Compound  System  Method  Remark  Bader charge of Hf (ground state) [e]  Bader charge of Hf (with the core hole, counting its charge) [e]
bare monoclinic HfO2(001)  surface Hf atom (bonded to 4 O, and to Br of the adsorbate; 0.8 Å below the adsorbate-free surface's top heavy atom) beside reacted HBr (split into Br (on Hf) and H (on O)), coverage 0.95 per nm²  r2SCAN on r2SCAN+rVV10 geometries  the surface is metastable, as it has a lower form; other products may be lower  2.49  2.59